Simulation summary

Calculations on GaAl3As4 in P-43m with r²SCAN (remark: signs depend on the cell's orientation) yield a d14 coefficient of -1.8 pC/N.